Computed values

B2SO6 (I-42d, no. 122) by r²SCAN+rVV10 → min. optical phonon freq. 113 cm⁻¹, frequency of the highest optical mode at the Γ point (LO–TO splitting included) 1375 cm⁻¹, total width of the hyperbolic bands 548 cm⁻¹, frequency of the softest polar mode 252 cm⁻¹
BeN3Cl (P2_1/m, no. 11) by r²SCAN+rVV10 → min. optical phonon freq. 65 cm⁻¹, frequency of the highest optical mode at the Γ point (LO–TO splitting included) 2451 cm⁻¹, total width of the hyperbolic bands 416 cm⁻¹, frequency of the softest polar mode 226 cm⁻¹
ZrCu2SeI4 (I4, no. 79) by r²SCAN+rVV10 → min. optical phonon freq. 53 cm⁻¹, frequency of the highest optical mode at the Γ point (LO–TO splitting included) 283 cm⁻¹
Pb2PoSe (Fd-3m, no. 227) by r²SCAN+rVV10 → min. optical phonon freq. 23 cm⁻¹, frequency of the highest optical mode at the Γ point (LO–TO splitting included) 131 cm⁻¹
AgRbSb2Te4 (R-3m, no. 166) by r²SCAN+rVV10 → min. optical phonon freq. 27 cm⁻¹, frequency of the highest optical mode at the Γ point (LO–TO splitting included) 163 cm⁻¹
HfBr2Cl2 (P2/c, no. 13) by r²SCAN+rVV10 → min. optical phonon freq. 36 cm⁻¹, frequency of the highest optical mode at the Γ point (LO–TO splitting included) 308 cm⁻¹, total width of the hyperbolic bands 101 cm⁻¹, frequency of the softest polar mode 50 cm⁻¹
Zr2WO6F2 (Cmm2) by r²SCAN+rVV10 → min. optical phonon freq. 85 cm⁻¹, frequency of the highest optical mode at the Γ point (LO–TO splitting included) 973 cm⁻¹
BeBrCl (Cmmm, no. 65) by r²SCAN+rVV10 → min. optical phonon freq. -20 cm⁻¹, frequency of the highest optical mode at the Γ point (LO–TO splitting included) 623 cm⁻¹
K2Se3 (Cmc21) by r²SCAN+rVV10 → min. optical phonon freq. 53 cm⁻¹, frequency of the highest optical mode at the Γ point (LO–TO splitting included) 252 cm⁻¹, total width of the hyperbolic bands 79 cm⁻¹
indium sulfide (In2S3) (Ia-3, no. 206) by r²SCAN+rVV10 → min. optical phonon freq. 50 cm⁻¹, frequency of the highest optical mode at the Γ point (LO–TO splitting included) 344 cm⁻¹
cesium tin bromide (CsSnBr3) (I4/mcm, no. 140) by r²SCAN+rVV10 → min. optical phonon freq. 15 cm⁻¹, frequency of the highest optical mode at the Γ point (LO–TO splitting included) 162 cm⁻¹, Cs vibrational wavenumber (in phase with its own images) 41 cm⁻¹
NbO2I (Ama2, no. 40) by r²SCAN+rVV10 → min. optical phonon freq. 51 cm⁻¹, frequency of the highest optical mode at the Γ point (LO–TO splitting included) 848 cm⁻¹, total width of the hyperbolic bands 433 cm⁻¹
NaSbTe2 (R-3m, no. 166) by r²SCAN+rVV10 → min. optical phonon freq. 65 cm⁻¹, frequency of the highest optical mode at the Γ point (LO–TO splitting included) 183 cm⁻¹
ZrO(ClO2)2 (P4bm) by r²SCAN+rVV10 → min. optical phonon freq. -91 cm⁻¹, frequency of the highest optical mode at the Γ point (LO–TO splitting included) 895 cm⁻¹
radium strontium chloride (Ra2SrCl6) (P-3m1, no. 164) by r²SCAN+rVV10 → min. optical phonon freq. 37 cm⁻¹, maximum phonon frequency ω_max 221 cm⁻¹
3R-ZrCl2 (R3m) by r²SCAN+rVV10 → min. optical phonon freq. 199 cm⁻¹, frequency of the highest optical mode at the Γ point (LO–TO splitting included) 351 cm⁻¹
rubidium aluminum telluride (RbAl3Te5) (Cm, no. 8) by r²SCAN+rVV10 → min. optical phonon freq. 37 cm⁻¹, frequency of the highest optical mode at the Γ point (LO–TO splitting included) 380 cm⁻¹, Rb vibrational wavenumber (in phase with its own images) 50 cm⁻¹
hexagonal BaI2 by r²SCAN+rVV10 → min. optical phonon freq. 37 cm⁻¹, maximum phonon frequency ω_max 130 cm⁻¹
thallium bismuth bromide (Tl2BiBr5) (Pnma, no. 62) by r²SCAN+rVV10 → min. optical phonon freq. 22 cm⁻¹, maximum phonon frequency ω_max 161 cm⁻¹
Cs2TlBiCl6 (Fm-3m) by r²SCAN+rVV10 → min. optical phonon freq. -47 cm⁻¹, maximum phonon frequency ω_max 277 cm⁻¹
silver bismuth sulfide (AgBiS2) (R-3m, no. 166) by DFT (r2SCAN) → min. optical phonon freq. 61 cm⁻¹, frequency of the softest polar mode 61 cm⁻¹, width of the negative-permittivity region between 30 and 330 cm⁻¹ 49 cm⁻¹
CsCuZnS2 (I-4m2) by r²SCAN+rVV10 → min. optical phonon freq. 57 cm⁻¹, frequency of the highest optical mode at the Γ point (LO–TO splitting included) 295 cm⁻¹, Cu vibrational wavenumber (in phase with its own images) 98 cm⁻¹
lithium beryllium fluoride (Li2BeF4) (Pnma, no. 62) by r²SCAN+rVV10 → min. optical phonon freq. 75 cm⁻¹, frequency of the highest optical mode at the Γ point (LO–TO splitting included) 1007 cm⁻¹, total width of the hyperbolic bands 443 cm⁻¹, frequency of the softest polar mode 281 cm⁻¹
Cs2K5O2I3 (I4/mmm) by r²SCAN+rVV10 → min. optical phonon freq. 20 cm⁻¹, frequency of the highest optical mode at the Γ point (LO–TO splitting included) 323 cm⁻¹, K vibrational wavenumber (in phase with its own images) 118 cm⁻¹
potassium nickel telluride (K2NiTe2) (Immm, no. 71) by r²SCAN+rVV10 → min. optical phonon freq. 50 cm⁻¹, frequency of the highest optical mode at the Γ point (LO–TO splitting included) 246 cm⁻¹
CsLuF4 (Cmcm) by r²SCAN+rVV10 → min. optical phonon freq. 44 cm⁻¹, frequency of the highest optical mode at the Γ point (LO–TO splitting included) 544 cm⁻¹, total width of the hyperbolic bands 153 cm⁻¹
KSbTe2 (R-3m, no. 166) by r²SCAN+rVV10 → min. optical phonon freq. 64 cm⁻¹, frequency of the highest optical mode at the Γ point (LO–TO splitting included) 170 cm⁻¹
MgSnS2 (I41/amd) by r²SCAN+rVV10 → min. optical phonon freq. 44 cm⁻¹, frequency of the highest optical mode at the Γ point (LO–TO splitting included) 378 cm⁻¹
palladium tin sulfide (PdSnS) (Pca2_1, no. 29) by r²SCAN+rVV10 → min. optical phonon freq. 86 cm⁻¹, frequency of the highest optical mode at the Γ point (LO–TO splitting included) 322 cm⁻¹
LaRa2I2Br5 (P2_1/m, no. 11) by r²SCAN+rVV10 → min. optical phonon freq. 26 cm⁻¹, maximum phonon frequency ω_max 159 cm⁻¹
K3AsSe3 (P2_13, no. 198) by r²SCAN+rVV10 → min. optical phonon freq. 37 cm⁻¹, frequency of the highest optical mode at the Γ point (LO–TO splitting included) 253 cm⁻¹, K vibrational wavenumber (in phase with its own images) 117 cm⁻¹
strontium yttrium arsenide (Sr2Y5As5) (I4/mmm, no. 139) by r²SCAN+rVV10 → min. optical phonon freq. 27 cm⁻¹, maximum phonon frequency ω_max at the Gamma point (no NAC) 214 cm⁻¹, Sr vibrational wavenumber (in phase with its own images) 73 cm⁻¹